Computed values

SevenNet-l3i5 (machine-learned potential) run on MgPt₂In [I4/mmm], (001) in-plane biaxial strain of -3% (remark: without LO-TO splitting) finished: ω_max(Γ) = 284 cm-1
HSE06 run on Cs4AuCl3 [Pm-3m] finished: calculated energy gap = 3.60 eV